Calculated properties

crystal	space group	system	theory	remark	result	measured
HfTa	C2/m, #12	-	DFT-PBE	-	density of states within about 0.2 eV of the Fermi level 1.308 states/eV per atom	-
ordered W0.6Mo0.4	C2/m, #12	-	DFT-PBE	-	density of states within about 0.2 eV of the Fermi level 0.533 states/eV per atom	-
B2 AuZn	-	[001], [110] shear strain component = +3%	DFT-PBE	-	density of states within about 0.2 eV of the Fermi level 0.242 states/eV per atom; mean Fermi velocity 15.06 10⁵ m/s; energy relative to the unstrained cell 2.189 meV/atom; shear stress 1.484 GPa	-
Ti4MoCN4	Imm2	-	DFT-r2SCAN	-	density of states within about 0.2 eV of the Fermi level 0.445 states/eV per atom	-
Mn3Pd	Pm-3m, #221	-	DFT-PBE	not the ground state	density of states within about 0.2 eV of the Fermi level 1.246 states/eV per atom; mean Fermi velocity 3.166 10⁵ m/s; spin polarisation near the Fermi level 17.19 %; largest spin moment on one atom 0.500 μB	-
CaBGeN	P4/nmm, #129	-	vdW-DF-cx	-	density of states within about 0.2 eV of the Fermi level 0.144 states/eV per atom	-
PdAu	R-3m, #166	under biaxial strain of +2.4% in the (0001) plane	DFT-r2SCAN	-	density of states within about 0.2 eV of the Fermi level 0.581 states/eV per atom; mean Fermi velocity 5.226 10⁵ m/s; mean in-plane stress, positive in tension 4.724 GPa	-
NiAs-type titanium arsenide	P63/mmc, #194	+1.6% biaxial strain in (0001), no Poisson relaxation	MS2	-	density of states within about 0.2 eV of the Fermi level 0.764 states/eV per atom; mean Fermi velocity 3.126 10⁵ m/s; energy relative to the unstrained cell 6.842 meV/atom; mean in-plane stress, positive in tension 3.782 GPa	-
TaVN2	P-6m2	-	MS2	doubtful	density of states within about 0.2 eV of the Fermi level 0.063 states/eV per atom	-
Li4RhH4	I4/m, #87	-	optB88-vdW	-	density of states within about 0.2 eV of the Fermi level 0.137 states/eV per atom	-
Pt3Ge3BC	Amm2, #38	-	TPSS	doubtful	density of states within about 0.2 eV of the Fermi level 0.361 states/eV per atom	-
Zr6NiTe2	P-62m, #189	-	LAK	-	density of states within about 0.2 eV of the Fermi level 0.495 states/eV per atom	-
AuAgSn8	C222	-	DFT (LDA)	-	density of states within about 0.2 eV of the Fermi level 0.463 states/eV per atom	-
YPtZn	I4mm, #107	-	DFT-PBE	-	density of states within about 0.2 eV of the Fermi level 0.446 states/eV per atom; mean Fermi velocity 5.234 10⁵ m/s	-
iron palladium	R-3m, #166	-3% biaxial strain in (10-10), no Poisson relaxation	WC	-	density of states within about 0.2 eV of the Fermi level 0.862 states/eV per atom; mean Fermi velocity 3.845 10⁵ m/s; spin polarisation near the Fermi level -68.32 %; largest spin moment on one atom 2.903 μB	unstrained FePd (CuAuI type, P4/mmm): ordered moment = 2.85 μB (for Fe)
CoAuSn8	C222, #21	-	DFT-PBEsol	-	density of states within about 0.2 eV of the Fermi level 0.389 states/eV per atom	-